DFT results

compound & space group & system & functional & surface energy [J/m2] \\
\hline
Cd5Te4Se & P3m1 & (10-10) surface & r²SCAN+rVV10 & 0.3 \\